{"compound": "CaLi₂", "space_group": "Fd-3m, no. 227", "system": "at the lattice parameters of CaAl₂", "method": "PBEsol", "resistivity at 300 K [μΩ cm]": 29.3}
{"compound": "Y₂HfN₃", "space_group": "P-3m1, no. 164", "method": "PBEsol", "resistivity at 300 K [μΩ cm]": 14.0}
{"compound": "NbMoN2", "space_group": "Pmc21", "method": "PBEsol", "resistivity at 300 K [μΩ cm]": 23.1}
{"compound": "ZrHf3N4", "space_group": "I4/mmm", "method": "r2SCAN", "resistivity at 300 K [μΩ cm]": 16.6}
{"compound": "Mg3Cu2In", "space_group": "P4/mmm", "method": "r2SCAN", "resistivity at 300 K [μΩ cm]": 5.9}
{"compound": "Ca₃Cd₂", "space_group": "P-3m1, no. 164", "system": "at the lattice parameters of Ca₃Ag₂", "method": "PBEsol", "resistivity at 300 K [μΩ cm]": 31.8}
{"compound": "YScB₄", "space_group": "Immm, no. 71", "method": "r2SCAN", "resistivity at 300 K [μΩ cm]": 12.8}
{"compound": "AuAg₂Zn", "space_group": "I4/mmm, no. 139", "system": "at the lattice parameters of AuCu₂Zn", "method": "r2SCAN", "resistivity at 300 K [μΩ cm]": 2.6}